Compound & Space group & System & Theory & Remark & Result & experimental value \\
\hline
Er1 Gd1 Ge4 Ir2 & Immm & - & PBE+U & - & cell volume per atom 19.3 Å3/atom & - \\
Ga1 In3 S6 & R3 & -3% biaxial strain in the (0001) plane & LDA & doubtful: the gap is so narrow that the bands may be inverted & direction-averaged hole mass m$_{h}$ (harmonic mean) 0.551 mₑ & - \\
Ga1 N1 & - & -1% uniaxial strain along [0001] & PBEsol & - & strain energy 1.271 meV per atom; uniaxial stress σ (positive in tension) -3.487 GPa & - \\
Sc5InN6 & Cmmm & +1.5% shear strain between [100] and [001] & LDA & doubtful: the gap is so narrow that the bands may be inverted & electron effective mass m* 0.26 mₑ & - \\
HfSiO4 & R-3m & +0.75% biaxial strain in the (0001) plane & r2SCAN & - & electron effective mass m* 0.65 mₑ & - \\
L12 AuAg$_{3}$ & - & - & r2SCAN & doubtful: it includes the strain energy of another functional's geometry & enthalpy of formation -0.05 eV per atom & - \\
GdTiGe & I4/mmm & -1% biaxial strain in the (001) plane & PBEsol & - & density of states within about 0.2 eV of the Fermi energy 0.935 states/eV per atom; electron spin polarization in an energy window around E$_{F}$ -11.09 %; largest local magnetic moment (spin contribution) 7.027 μ_B; strain energy 2.523 meV per atom; mean in-plane stress σ$_{∥}$ (positive = tensile) -1.669 GPa & - \\
Mg1 O2 Zn1 & P3m1 & at 5 GPa & HSE06@PBE & - & calculated band gap E$_{g}$ 3.72 eV & Mg0.5Zn0.5O (alloy): band gap = 4.5 eV (film, metastable solid solution) \\
Nb1 Se4 Sn1 & - & two-dimensional crystal & LDA & - & E$_{vac}$ − E$_{F}$ 5.52 eV & - \\
Cl6 Na3 Y1 & R$\bar{3}$ & - & r2SCAN & - & energy difference ΔE with respect to the P21/c phase 2.95 meV per atom & - \\
SrAl2PbO6 & R32 & - & MACE-MPA-0 (machine-learned potential) & - & cell volume per atom 11.1 Å3/atom & - \\
Ag1 Al6 Mo1 Ti1 & P2 & at 7.5 GPa & r2SCAN & - & cell volume per atom 15.0 Å3/atom & - \\
As1 Br1 In1 Tl1 & Fmmm & +3% biaxial strain in the (001) plane & PET-MAD-S 1.6 (machine-learned potential) & - & strain energy 8.714 meV per atom; mean in-plane stress σ$_{∥}$ (positive = tensile) 1.505 GPa & - \\
Co3 Fe2 Pt3 & Pmmm & - & PBE & - & enthalpy of formation -0.14 eV per atom & - \\
O6 Pb2 Ti1 Zr1 & P4/mmm & at 6 GPa & r²SCAN+rVV10 & - & cell volume per atom 12.9 Å3/atom & - \\
PtNiSi2 & Pmn21 & -3% uniaxial strain along [010] & PBE & - & lattice constant a 3.565 angstrom; b 5.248 angstrom; c 5.881 angstrom; density 9.356 g cm⁻³; ⟨d$_{NN}$⟩ 2.366 angstrom; minimum first-shell coordination distance d$_{min}$ of Ni 2.380 angstrom & - \\